B1 Ga1 N2 (R3m) / r2SCAN meta-GGA / min. optical phonon freq. at Γ (imag. as negative): 268.8 cm^-1
Cr1 Ir1 Ti1 Zn1 (F4̄3m) / DFT (PBEsol) / min. optical phonon freq. at Γ (imag. as negative): 181.4 cm^-1
ZrNi3Ge2Si2 (Pm) / DFT (PBEsol) / min. optical phonon freq. at Γ (imag. as negative): 72.36 cm^-1
Pb5 Se5 Te1 (C2/m) / GFN1-xTB (tight binding) / min. optical phonon freq. at Γ (imag. as negative): 35.12 cm^-1
Ru1 V2 (P3̄m1) / MACE-MPA-0 (machine-learned potential) / min. optical phonon freq. at Γ (imag. as negative): 173.5 cm^-1
Ag1 Cu5 Se1 (P4/mmm) / SevenNet-0 (machine-learned potential) / min. optical phonon freq. at Γ (imag. as negative): 79.18 cm^-1
Ba1 Ca1 In2 Rh4 (P2/m) / PET-OMat-S (machine-learned potential) / min. optical phonon freq. at Γ (imag. as negative): 21.90 cm^-1
C3 Cr2 Ta2 Ti2 (C2/m) / MACE-MPA-0 (machine-learned potential) / min. optical phonon freq. at Γ (imag. as negative): 96.08 cm^-1